According to r²SCAN+U, Li₆CoBr₆Cl₂ (space group R-3m, No. 166) has a distance between the nearest cobalt and bromine atoms of 2.61 Å, a distance between the nearest lithium and bromine atoms of 2.68 Å and a distance between the nearest lithium and chlorine atoms of 2.68 Å.